| compound | symmetry | system | method | result |
|---|---|---|---|---|
| Mg3BiAs2P | P63mc | - | r2SCAN+rVV10 | mass density 4.59 g cm⁻³; E_coh 2.99 eV atom⁻¹ |
| LiLa2YHfTiO9(02-1) surface | P-1, #2 | - | r²SCAN | surface formation energy 1.2 J/m^2 |
| FeRhO2(SO4) | C222, #21 | - | r2SCAN+U+rVV10 | calculated minimum vertical gap between the valence and conduction bands 0.90 eV |
| GeTa2Te6 | C2/m, #12 | no spin | r2SCAN+rVV10 | mass density 8.20 g cm⁻³; E_coh 4.28 eV atom⁻¹; DOS at the Fermi level 0.359 per eV per atom |
| Rh-Pt-Zn compound RhPtZn2 | Fm-3m, #225 | - | r²SCAN | mass density 13.06 g cm⁻³; ΔE vs. competing phases -20 meV per atom; E_coh 4.10 eV atom⁻¹; DOS at the Fermi level 0.30 per eV per atom |
| Mn2AsTe | P-6m2, #187 | - | r²SCAN | shear modulus of elasticity 22 GPa; Young's modulus E 59 GPa |
| scandium vanadium telluride (Sc2VTe4) | Cm, #8 | - | derived from the RPA on the spins' coupling (on r2SCAN+U's orbitals) | EFM − E_AFM for the lowest antiparallel configuration (RPA) 11 meV per magnetic atom |
| chromium molybdenum oxide (CrMo2O6) | Pnnm, #58 | - | r2SCAN+U | magnetization M 0.7 μB per atom |
| calcium manganese aluminum oxide (CaMnAl2O6) | P2_1/c, #14 | - | r2SCAN+U+rVV10 | calculated minimum vertical gap between the valence and conduction bands 2.81 eV |
| ordered Zn3Sb0.5As1.5(110) surface | Ia-3, #206 | - | r2SCAN+rVV10 | surface formation energy 0.5 J/m^2 |
| barium chromium oxide (BaCr4O6) | P4/mmm, #123 | (110) slab | r²SCAN | surface formation energy 1.2 J/m^2 |
| NFO (NiFe2O4) | Ima2, #46 | (102) slab | r2SCAN+U | surface formation energy 1.4 J/m^2 |
| cobalt titanium tungsten nitride (CoTi2WN5) | P3m1, #156 | - | r²SCAN | heat of formation -0.8 eV atom⁻¹ |
| gadolinium ruthenium oxide (Gd3RuO6) | Ia-3, #206 | - | r²SCAN | shear modulus of elasticity 51 GPa; Young's modulus E 138 GPa |
| LiV4OF15 | Amm2, #38 | - | r2SCAN+U+rVV10 | magnetization M 0.0 μB per atom |
| V-Cr-Rh compound V4CrRh | P-4m2, #115 | - | r²SCAN | average volume per atom 13 Å³ per atom |
| barium chromium ruthenium oxide (Ba2CrRuO6) | P6_3mc, #186 | - | r²SCAN | heat of formation -2.4 eV atom⁻¹ |
| Ti-Mn-Al compound Ti4MnAl3 | P4/mmm, #123 | (201) slab | GGA-PBEsol | electron work function 4.5 eV |
| indium carbide (In8C) | Pmma, #51 | - | r²SCAN | mass density 6.96 g cm⁻³; E_coh 2.96 eV atom⁻¹; DOS at the Fermi level 0.39 per eV per atom |
| Sc2O2Te | P63/mmc | (21-30) surface | r2SCAN+rVV10 | surface formation energy 0.8 J/m^2 |
| LiVCoGe | F-43m | (100) surface | r²SCAN | surface formation energy 1.3 J/m^2 |
| manganese cobalt iridium silicide (MnCoIrSi) | C2, #5 | - | r²SCAN | mass density 11.03 g cm⁻³; ΔE vs. competing phases 226 meV per atom; E_coh 5.28 eV atom⁻¹; DOS at the Fermi level 0.49 per eV per atom |
| zirconium aluminum antimonide (Zr2AlSb2) | P-4c2, #116 | - | r2SCAN+rVV10 | mass density 6.04 g cm⁻³; ΔE vs. competing phases 585 meV per atom; E_coh 4.40 eV atom⁻¹; DOS at the Fermi level 0.67 per eV per atom |
| BaGa3SbO5 | P-1, #2 | - | r²SCAN | average volume per atom 16 Å³ per atom |
| La2(Te2O4)(SO4)2 | P21/c | - | r2SCAN+rVV10 | calculated minimum vertical gap between the valence and conduction bands 1.66 eV |
| indium germanide (InGe2) | R-3m, #166 | - | r²SCAN | magnetization M 0.0 μB per atom |
| calcium nickel nitride (CaNi5N4) | P-1, #2 | - | r²SCAN | calculated energy band gap 0.0 eV |
| Ca2Cu3Mn3Ti2Tc6O24 | R-3, #148 | - | r2SCAN+U | average volume per atom 11 Å³ per atom |
| Ti4MnInGaAl | Pmmm, #47 | - | r²SCAN | ΔE vs. competing phases 72 meV per atom; DOS at the Fermi level 0.65 per eV per atom |
| Nb-Cr-Co compound NbCrCo2 | F-43m, #216 | - | r²SCAN | heat of formation 0.2 eV atom⁻¹ |
| Pt3In2As4 | Pca21 | no spin | r2SCAN+rVV10 | mass density 10.79 g cm⁻³ |
| bismuth gold selenide (BiAuSe2) | C2/m, #12 | - | HSE | calculated energy band gap 0.0 eV |